Computed values

amorphous SiO2 film surface with an areal OH density of 4.1/nm², reaction [C2H3O2]* + Mo(C6H6)2 → [C2H3O2]Mo(C6H6)* + C6H6 at a full inhibitor layer of acetic acid (bound by AcOH + OH* → C2H3O2* + H2O; 3.4 per nm²), surface cell area 1.45 nm², p = 10 Pa by transition-state theory on r2SCAN+rVV10 (remark: not checked against measurements; from a constrained structure, not a true saddle; one patch of a glass that a learned potential made; the slab has a lower form; with estimated vibrations) -> Arrhenius activation energy of the reaction from the adsorbed state (250 °C) 1.99 eV, log10 of the prefactor of the reaction from the adsorbed state in s⁻¹ (250 °C) 12.0, log10 of the rate constant of the reaction from the adsorbed state in s⁻¹ (250 °C) -7.1